First-principles data

NaYGeO4 (space group Pnma), holes by HSE06 + spin-orbit coupling => Seebeck coefficient at 900 K (doping 1e+18 per cm³) 800 μV/K, Seebeck coefficient at 900 K (doping 1e+19 per cm³) 601 μV/K, Seebeck coefficient at 900 K (doping 1e+20 per cm³) 403 μV/K, Seebeck coefficient at 900 K (doping 1e+21 per cm³) 206 μV/K
Nd$_2$NiO$_4$ (space group No. 138) by r2SCAN+U and HSE06 => electronic permittivity 4.48, ionic permittivity 13.8, refractive index 2.12, birefringence 0.067, reflectance below the gap 0.128, electronic polarisability 11.8 Å³ per formula unit